Calculated properties

Crystal, Space group, Theory, Mean atomic volume [A^3/atom]
YSi5, "P-4m2, no. 115", r²SCAN, 19.6